DFT results

Task: estimate the r²SCAN result for Co3Te4 (Fd-3m) (+1% biaxial strain in the (001) plane).
Answer: net magnetization 0.16 Bohr magnetons per atom

Q: What does PBE+D3(BJ) give for VWN2Se2 (P4/mmm)?
A: The net magnetization is 0.18 Bohr magnetons per atom.

Task: estimate the WC result for Fe4PtNi2 (R-3m) (on the lattice of Fe4CoNi2).
Answer: net magnetization 1.78 Bohr magnetons per atom

Task: estimate the r²SCAN result for tetragonal intermetallic RuCoNi (I4mm).
Answer: net magnetization 0.92 Bohr magnetons per atom

Task: estimate the PBE+D3(BJ) result for trigonal yttrium molybdenum selenide (YMoSe3) (P3m1) (+2.4% biaxial strain in the (0001) plane).
Answer: net magnetization 0.39 Bohr magnetons per atom

Task: estimate the r2SCAN+rVV10 result for orthorhombic magnesium ruthenium oxide (MgRuO3) (Pnma).
Answer: net magnetization 0.40 Bohr magnetons per atom

Q: What does PBE+U give for monoclinic barium strontium cobalt oxide (Ba3SrCo2O6) (Cc)?
A: The net magnetization is 0.00 Bohr magnetons per atom.

Q: What does HSE give for rhombohedral bismuth ruthenium lanthanum oxide (BiRuLa2O6) (R3)?
A: The net magnetization is 0.10 Bohr magnetons per atom.

Task: estimate the GGA-PBEsol result for cubic cesium copper fluoride (Cs2CuF6) (Fm-3m) (-4.5% biaxial strain in the (001) plane).
Answer: net magnetization 0.11 Bohr magnetons per atom

Task: estimate the DFT-LDA result for IrNiCu (Fmm2) (remark: doubtful).
Answer: net magnetization 0.22 Bohr magnetons per atom

Task: estimate the PBE+U result for colquiriite-type NiCaLiF6.
Answer: net magnetization 0.33 Bohr magnetons per atom

Q: What does GGA-PBE give for rhombohedral MnP2FeO6 (R3) (-0.5% biaxial strain in the (0001) plane)?
A: The net magnetization is 0.10 Bohr magnetons per atom.

Q: What does PBE+U give for cubic barium vanadium iridium oxide (Ba2VIrO6) (Fm-3m)?
A: The net magnetization is 0.00 Bohr magnetons per atom.

Q: What does LDA (VWN) give for rhombohedral lanthanum ruthenium aluminum oxide (La2RuAlO6) (R-3)?
A: The net magnetization is 0.09 Bohr magnetons per atom.

Task: estimate the r²SCAN result for orthorhombic intermetallic MnNi (Amm2) (+3% uniaxial strain along [010]).
Answer: net magnetization 0.00 Bohr magnetons per atom

Q: What does r²SCAN give for KLaRu2O6 (I-42m) (-1.5% biaxial strain in the (001) plane)?
A: The net magnetization is 0.40 Bohr magnetons per atom.

Task: estimate the GGA-PBEsol result for MnFe2Co (Cmmm) (+4.5% biaxial strain in the (100) plane).
Answer: net magnetization 1.90 Bohr magnetons per atom

Task: estimate the GGA-PBEsol result for CuRh2O4 (Fd-3m) (+1.5% uniaxial strain along [110], other dimensions held).
Answer: net magnetization 0.11 Bohr magnetons per atom

Task: estimate the PBE+D3(BJ) result for trigonal vanadium rhenium sulfide (VReS4) (P-3m1) (+1.5% biaxial strain in the (0001) plane, other dimensions held).
Answer: net magnetization 0.12 Bohr magnetons per atom

Q: What does GGA-PBE give for orthorhombic intermetallic CoPd (Pmm2) (spins ferromagnetic)?
A: The net magnetization is 1.09 Bohr magnetons per atom.
Experiment gives CoPd (Fm-3m) a saturation moment per atom of 1.16 μB (extrapolated to 0 K and infinite field, magnetic induction).

Q: What does PBE+U give for orthorhombic cesium gadolinium copper sulfide (CsGd2CuS4) (Cmcm)?
A: The net magnetization is 0.00 Bohr magnetons per atom.

Q: What does GGA-PBEsol give for tetragonal intermetallic MnFeCo (I4mm) (-3% uniaxial strain along [110], other dimensions held) (remark: doubtful)?
A: The net magnetization is 0.29 Bohr magnetons per atom.

Q: What does GGA-PBE give for rhombohedral titanium chromium oxide (TiCr3O6) (R3)?
A: The net magnetization is 0.20 Bohr magnetons per atom.

Task: estimate the GGA-PBEsol result for monoclinic lithium nickel dioxide (C2/m) (+3% biaxial strain in the (100) plane).
Answer: net magnetization 0.25 Bohr magnetons per atom

Q: What does GGA-PBEsol give for MnZnS2 (P-3m1) (on the lattice of MnZnSe2)?
A: The net magnetization is 1.25 Bohr magnetons per atom.

Q: What does PBE+U give for tetragonal iron chromium vanadium oxide (FeCrVO6) (P42nm)?
A: The net magnetization is 0.33 Bohr magnetons per atom.

Q: What does r²SCAN give for monoclinic chromium hafnium vanadium carbide (Cr4HfVC4) (C2/m)?
A: The net magnetization is 0.50 Bohr magnetons per atom.

Q: What does r²SCAN give for Ru3Ga (Fm-3m)?
A: The net magnetization is 0.61 Bohr magnetons per atom.

Task: estimate the r²SCAN result for tetragonal lanthanum zinc chromium oxide (La2Zn2CrO7) (P-421m).
Answer: net magnetization 0.17 Bohr magnetons per atom

Task: estimate the r2SCANh result for orthorhombic vanadium tantalum oxide (VTaO4) (Cmc21) (remark: not the ground state).
Answer: net magnetization 0.33 Bohr magnetons per atom

Q: What does HSEsol give for monoclinic FeLiS2O8 (C2/m) (+1.5% biaxial strain in the (100) plane)?
A: The net magnetization is 0.42 Bohr magnetons per atom.

Task: estimate the GGA-PBE result for MgCr4S8 (R3m) (+1.5% uniaxial strain along [11-20]).
Answer: net magnetization 0.77 Bohr magnetons per atom